Calculated properties

Compound  System  Theory  Remark  Out-of-plane polar cation-anion offset in cation plane 1 [Å]  Out-of-plane polar cation-anion offset in cation plane 2 [Å]  Out-of-plane polar cation-anion offset in cation plane 3 [Å]  Out-of-plane polar cation-anion offset in cation plane 4 [Å]  Out-of-plane polar cation-anion offset in cation plane 5 [Å]  Out-of-plane polar cation-anion offset in cation plane 6 [Å]
wurtzite-type Al0.67Sc0.33N(0001) capacitor with Ti-terminated TiN(111) electrodes at zero bias  8 cation planes thick, ordered alloy with zigzag chains of the rarer cation, rock-salt TiN strained to fit the film, abrupt single-domain model, with 1/3 H added for each outermost cation at its top interface, polarized away from the top interface, planes counted from the interface that the polarization points away from  r²SCAN+rVV10  not checked against measurements; the electrode is strained by up to 5.6%  0.62  0.53  0.53  0.54  0.54  0.54